Compound  Symmetry  Functional  Result
tetragonal Pd7Ge2Bi  No. 139  r2SCAN  mean Bader charge (Pd) -0.23 e; mean Bader charge (Ge) 0.51 e; mean Bader charge (Bi) 0.58 e
trigonal Zn2Rh3Sc  No. 164  r2SCAN  unscreened plasma energy of free electrons 5.46 eV; least unscreened plasma energy over polarisations 5.20 eV; lowest plasmon 13.51 eV; sunlight absorbed by an opaque piece 43 %; daylight through a 10 nm film 26 %; width of hyperbolic range 0.00 eV
monoclinic ScCuSe2  No. 14  HSE06  calculated least direct gap 1.57 eV; calculated band gap with spin-orbit coupling 1.48 eV
tetragonal AlCrFe2  No. 123  r2SCAN  mean Bader basin volume (Fe) 14.7 Å³; mean Bader basin volume (Cr) 10.8 Å³; mean Bader basin volume (Al) 8.0 Å³
orthorhombic In5Mg3Ca2  No. 72  r2SCAN  nearest neighbours (Mg–In) 2.75 Å; nearest neighbours (Ca–In) 3.43 Å
orthorhombic Bi2Pd8Sc  No. 71  r2SCAN  states at Fermi level with spin-orbit coupling 0.33 per eV per atom
CsPuCl4  P21/c  r2SCAN+U  volume 35.0 Å³/atom
Zr2RhIrGe2  Pmc21  r2SCAN  electrons per atom (filled shells, Zr 4d) 3.0; band centre from the Fermi level (filled shells, Zr 4d) -2.50 eV; electrons per atom (filled shells, Rh 4d) 8.3; band centre from the Fermi level (filled shells, Rh 4d) -3.01 eV; electrons per atom (filled shells, Ir 5d) 8.0; band centre from the Fermi level (filled shells, Ir 5d) -3.26 eV
MnFe4Si3  Amm2  r2SCAN  electrons per atom (filled shells, Mn 3d) 5.8; band centre from the Fermi level (filled shells, Mn 3d) -2.73 eV; electrons per atom (filled shells, Fe 3d) 6.9; band centre from the Fermi level (filled shells, Fe 3d) -2.58 eV; electrons per atom (filled shells, Si 3p) 3.1; band centre from the Fermi level (filled shells, Si 3p) -4.78 eV
tetragonal Ir2BaSi2  No. 139  r2SCAN  states at Fermi level with spin-orbit coupling 0.21 per eV per atom
V8W3Al  R3m  r2SCAN  calculated band gap with spin-orbit coupling 0.00 eV
trigonal CrScCu2O4  No. 164  r2SCAN+U  mean spins with what they induce (Cr) 3 μB
orthorhombic CoF2 (cobalt(II) fluoride)  No. 62  HSE06  calculated least direct gap 5.13 eV
trigonal Ac2PH2Br  No. 164  r2SCAN  nearest neighbours (Ac–H) 2.50 Å; nearest neighbours (Ac–P) 3.10 Å; nearest neighbours (H–Br) 3.22 Å
orthorhombic Li2CsBS3  No. 62  r2SCAN  electron density of states mass 2.0 m_e; effective density of conduction states at 300 K 6.9e+19 per cm³; distance to the next conduction band 0.00 eV; hole mass 2.5 m_e; hole density of states mass 2.9 m_e; effective density of valence states at 300 K 1.2e+20 per cm³
orthorhombic Ga9Co2Y3  No. 71  r2SCAN  elastic constant (C44) 82.5 GPa; elastic constant (C55) 80.6 GPa; elastic constant (C66) 73.0 GPa
orthorhombic Pd2YGe  No. 62  r2SCAN  electrons per atom (filled shells, Ge 4p) 3.0; band centre from the Fermi level (filled shells, Ge 4p) -3.53 eV
monoclinic CrScNa2S4  No. 10  r2SCAN  largest spin moment within a sphere 2.82 μB
tetragonal Al5ZnTi4  No. 83  r2SCAN  quadrupole coupling size (Zn) 9.16 MHz; highest NQR line (Zn) 2.75 MHz
Tl6PbCl8  R-3  r2SCAN+rVV10  mean Bader charge (Tl) 0.74 e; mean Bader charge (Pb) 1.29 e; mean Bader charge (Cl) -0.71 e
monoclinic ZrScSr2As4  No. 10  r2SCAN+rVV10  absorption of a small sphere in water (400 to 700 nm) 19 μm²/μm³; absorption of a small sphere in water (700 to 1350 nm) 8.6 μm²/μm³
rhombohedral Bi2SnPo4  No. 166  HSE06  calculated band gap 0.00 eV
monoclinic Mn2Ca2Ge2N  No. 12  r2SCAN  bulk modulus 72 GPa
FeCm2SbO7  Imma  r2SCAN+U  net moment 0.00 μB per formula unit
C14H20N2NaO2P  Cc  r2SCAN+rVV10  electron density of states mass 4.6 m_e; effective density of conduction states at 300 K 2.5e+20 per cm³; distance to the next conduction band 0.00 eV; hole mass 8.9 m_e; hole density of states mass 14 m_e; effective density of valence states at 300 K 1.4e+21 per cm³
trigonal VKTeO6  No. 163  r2SCAN  electron mass (in the ab plane) 0.79 m_e
monoclinic RuAcRa2O6  No. 12  r2SCAN  energy above hull 0.0 meV/atom; cohesive energy 5.53 eV/atom; density 8.65 g/cm³; formation energy with spin-orbit coupling -2.548 eV/atom
Cs3RbCo2Cl8  P-3m1  r2SCAN+U+rVV10 shifted to the HSE06 gap  refractive index at 589 nm (across c) 1.62; refractive index at 589 nm (along c) 1.66
CsAlF4·2H2O  C2/c  r2SCAN shifted to the HSE06 gap  onset of direct absorption at 1 per μm 9.21 eV; calculated onset above band gap 0.57 eV; onset of direct absorption at 10 per μm 9.79 eV; direct absorption at 589 nm 0.00 per μm; efficiency of an ideal solar cell 0.5 μm thick by direct absorption 0.0 %
monoclinic NbMgF6  No. 12  r2SCAN  nearest neighbours (Mg–F) 1.97 Å; nearest neighbours (Nb–F) 1.97 Å
monoclinic NpRbCs2Br6  No. 14  r2SCAN+U  sizes of spin moments (with spin-orbit coupling, Np) 3.65 μB; net spin moment (with spin-orbit coupling) 3.88 μB per formula unit
La2ZnP  Cmcm  r2SCAN+rVV10  site moments (Zn) 0.05 μB